Computed values

We ran hybrid DFT (HSE06) on tetragonal P2Sn (space group P-421m, No. 113) and found that its average volume per atom is 23.1 Å³ per atom. When Zr2WTc3 (space group P63/mmc) is calculated with a learned potential, on a structure that the potential relaxed and DFT didn't, the equilibrium volume V_0 from ML force field relaxation only (no DFT relaxation) is 17.25 Å³ per atom, the energy of formation ΔE_f from a machine-learned interatomic potential at the geometry optimized with that potential rather than DFT is -0.253 eV atom⁻¹ and the ΔE_MLIP vs. competing phases (MLIP-relaxed, not DFT-relaxed) is 59 meV/atom. We ran HSE06 with spin-orbit coupling where it matters, at 300 K on rhombohedral InPSZn (space group R3m, No. 160) and found that its n-type DOS effective mass m_d* at the HSE06 level is 0.16 m0. When Co3CuN (space group Pm-3m) is calculated with OFR2, the computed band-gap energy is 0.00 eV. When tetragonal Au4Sc3Ta3 (space group P4/mmm, No. 123) is calculated with DFT (PBEsol), the average volume per atom is 18.3 Å³ per atom. When orthorhombic O2Si (space group P212121, No. 19) is calculated with DFT (r2SCAN), the net magnetization is 0.00 μB per atom. When HgV2O6 (space group Pbca) is calculated with a fit to the RPA's screening (on r²SCAN's bands), the reciprocal screening length is 1.40 Å⁻¹. When cubic Hf2S4Zn (space group Fd-3m, No. 227) is calculated with DFT (r2SCAN), the average volume per atom is 20.1 Å³ per atom. We ran hybrid DFT (HSE06) on orthorhombic MnS2Zn (space group Pna21, No. 33) and found that its computed band-gap energy is 3.67 eV. We ran r²SCAN+rVV10 on monoclinic Al2O4Sr (space group C2, No. 5) and found that its net magnetization is 0.00 μB per atom. We ran DFT (r2SCAN) on spinel CdGa2O4 (space group Fd-3m) and found that its density is 6.57 g/cm^3, its energy relative to competing phases is -12 meV/atom and its cohesion energy is 4.45 eV atom⁻¹. In experiments on it, the density is 6.62 g/cm³ (spinel, X-ray density). When monoclinic ordered CdAs0.5P0.5 (space group P21/c, No. 14) (temperature: 900, bands: hse06, carriers: electrons, doping: 19) is calculated with AMSET without the carriers' screening of phonons (r²SCAN's bands fitted to HSE06's, with spin-orbit coupling), the electron mobility at 900 K (AMSET) is 47 cm²/(V s), the electron drift mobility along the second-best axis at T = 900 K from AMSET is 51 cm²/(V s), the ratio of POP to total scattering rate for electrons in the pristine crystal at T = 900 K is 93 %, the inverse electron lifetime due to polar phonons in the impurity-free crystal at 900 K is 103.3 per ps, the electron mobility at n = 10¹⁹ cm⁻³ and 900 K (AMSET) is 44 cm²/(V s) and the n-type electrical conductivity from AMSET at a carrier density of 10¹⁹ cm⁻³ and T = 900 K is 71 S/cm.